Calculated properties

Q: What does WC give for TiTaZn₄ (space group P4/mmm)?
A: The electronic density of states near the Fermi level (within about 0.2 eV) is 0.473 states/eV per atom.

Task: estimate the AM05 result for Al4Se5S (space group P1).
Answer: average volume per atom 24.5 Å³/atom